Computed values

With HSE06 at r2SCAN's lattice, we obtain for germanium at the aluminum position neighboring oxygen at the nitrogen position in aluminum nitride (AlN) (defect charge -2, Cs point symmetry) a mean bond length d_O–Al from the defect O to its 3 nearest Al atoms (72-atom host supercell, 1×1×1 k-mesh) of 1.804 Å.